{"compound": "PtNi5Al6", "space_group": "Pmmm", "method": "AM05", "DOS within ~0.4 eV of E_F [states/eV per atom]": 0.424}